a-SiC:H with 42 at.% H (modeled as Si$_{40}$C$_{44}$H$_{60}$), reaction Si-C + H2 → Si-H + H-C of one molecule with one Si-C bond, for cleavage of one typical Si–C bond of length 1.88 Å, Si center bound to 4 C, departing C bound to 2 H and 2 Si, angles at C of 107°, 108° and 111° to the bond by PBE0-D3(BJ) on r2SCAN+rVV10 geometries (remark: not checked against measurements; the glass is a bond-switching model) -> reactant complex energy with respect to the isolated molecule and the empty glass -0.13 eV
amorphous porous organosilicate (SiCOH) with a 2:3 molar ratio of methyl groups to silicon (Si$_{27}$C$_{18}$O$_{45}$H$_{54}$ structural model), reaction Si-O + H2O → Si-OH + H-O of one molecule with one Si-O bond, for one 1.61 Å Si–O bond chosen for its low-energy transition state, attacked Si coordinated by 4 O, leaving O by 2 Si, Si–O–Si angle 148° by PBE0-D3(BJ) on r2SCAN+rVV10 geometries (remark: not checked against measurements; the glass is a bond-switching model) -> reactant complex energy with respect to the isolated molecule and the empty glass -0.29 eV